{"compound": "Be2Si2As3P", "space_group": "C2", "method": "G₀W₀@r2SCAN (with r2SCAN's spin-orbit coupling added)", "calculated minimum direct band gap (G0W0+SOC) [eV]": 1.89, "calculated difference between the direct and fundamental band gaps (G0W0+SOC) [eV]": 0.07}
{"compound": "CuRhO2", "space_group": "P63/mmc", "method": "r2SCAN+U", "calculated density [g/cc]": 7.02, "energy above the convex hull of competing phases [meV per atom]": -49}
{"compound": "alpha-quartz SiO2", "space_group": "#154", "method": "DFT (r2SCAN)", "enthalpy of formation [eV per atom]": -3.0, "expt.": "formation enthalpy -911 kJ/mol (α-quartz, 298 K)"}
{"compound": "TaPd2Pt(114) surface", "space_group": "#139", "method": "DFT (r2SCAN)", "E_vac − E_F [eV]": 4.7}
{"compound": "La4Ir6O19", "space_group": "I23", "method": "DFT (PBEsol)", "average volume per atom [Å³ per atom]": 13}
{"compound": "Sn6SiO8", "space_group": "#216", "method": "DFT (r2SCAN)", "bulk modulus B [GPa]": 42}
{"compound": "Sc3WN(210) surface", "space_group": "#221", "method": "DFT (r2SCAN)", "surface energy per unit area [J m-2]": 1.3}
{"compound": "Lu6Cr3Th11O40", "space_group": "#111", "method": "DFT (r2SCAN)", "bulk modulus B [GPa]": 175}
{"compound": "Tl2HgInO4", "space_group": "#123", "method": "DFT (r2SCAN)", "bulk modulus B [GPa]": 116}
{"compound": "Pd5CuHg3", "space_group": "P-31m", "method": "DFT (r2SCAN)", "magnetization M [μB per atom]": 0.0}
{"compound": "Ga4SnO8", "space_group": "#12", "method": "DFT (r2SCAN)", "calculated density [g/cc]": 5.81, "energy above the convex hull of competing phases [meV per atom]": 10, "cohesion energy [eV per atom]": 4.90}
{"compound": "Ba2Sr2AsPH2", "space_group": "#11", "method": "r2SCAN+rVV10", "modulus of rigidity [GPa]": 18, "tensile modulus [GPa]": 46}
{"compound": "CaAg2Sc2V2SiO12", "space_group": "#142", "method": "TASK", "calculated E_g^dir − E_g (TASK) [eV]": 0.07}
{"compound": "AgGaAl2(10-14) surface", "space_group": "#166", "method": "r2SCAN+rVV10", "E_vac − E_F [eV]": 4.2}
{"compound": "HoVB4", "space_group": "#65", "method": "DFT (r2SCAN)", "enthalpy of formation [eV per atom]": -0.8}
{"compound": "CaBi3O6", "space_group": "#148", "method": "r2SCAN, for the best-conducting or the mean polarisation", "lowest plasmon energy for the electric field along the most conductive direction or averaged over directions [eV]": 1.72}
{"compound": "TlLa2NbMo2O12", "space_group": "#125", "method": "DFT (r2SCAN)", "enthalpy of formation [eV per atom]": -2.7}
{"compound": "Zn2Zr2B2TeO12", "space_group": "#5", "system": "temperature: 300", "method": "Boltzmann equation in PET-MAD, on a structure that the potential relaxed and DFT didn't", "orientationally averaged κ_ph at T = 300 K from the BTE with MLIP force constants [W/m·K]": 4.16, "lattice thermal conductivity along the most conductive direction at 300 K from the Boltzmann transport equation with a machine-learned potential [W/m·K]": 4.34, "smallest principal value of the MLIP-based BTE lattice thermal conductivity tensor at 300 K [W/m·K]": 3.97, "ratio of κ_L along the most conductive direction to that along the least conductive at 300 K (Boltzmann transport, ML interatomic potential)": 1.09, "Tr(κ_L)/3 of the isotope-pure crystal at 300 K from the phonon Boltzmann equation with an ML interatomic potential [W/m·K]": 4.20, "mode-averaged relative phonon linewidth ⟨Γ/ω⟩ (MLFF + BTE, 300 K) [%]": 2.11}
{"compound": "Mn3Al22C14", "space_group": "#13", "method": "DFT (r2SCAN)", "average volume per atom [Å³ per atom]": 12}
{"compound": "YSnSi", "space_group": "#63", "method": "rev-vdW-DF2", "average volume per atom [Å³ per atom]": 23}
{"compound": "BaCd2Zn2Se4S", "space_group": "#115", "method": "r2SCAN+rVV10", "modulus of rigidity [GPa]": 23, "tensile modulus [GPa]": 61}
{"compound": "Rb5Li4Mg6H7F14", "space_group": "Cmmm", "method": "r2SCAN+rVV10", "magnetization M [μB per atom]": 0.0}
{"compound": "Ta3Cu", "space_group": "Pm-3n", "method": "DFT (r2SCAN)", "average volume per atom [Å³ per atom]": 17}
{"compound": "InSn3As", "space_group": "#9", "method": "r2SCAN+rVV10", "enthalpy of formation [eV per atom]": 0.0}